Calculated properties

rev-vdW-DF2 run on orthorhombic LaIrGe2 (Cmcm, orthorhombic), (0 0 1) slab, film 8.7 angstroms in thickness finished: average DOS within approximately ±0.2 eV of the Fermi level = 0.623 states/eV per atom
HSE06 run on hexagonal CsRbLa2O4 (P-6m2, hexagonal), (11-20) slab, film 9.3 angstroms in thickness finished: computed minimum direct energy gap = 2.494 eV
BEEF-vdW run on tetragonal MgHg4Se5 (I-4m2, tetragonal), (1 0 0) slab, film 8.7 angstroms in thickness finished: ionization potential = 5.71 eV
HSE06 run on Mn3Ga4 (R-3m), (0001) surface, 13.0 Å film (remark: doubtful) finished: electron work function = 4.97 eV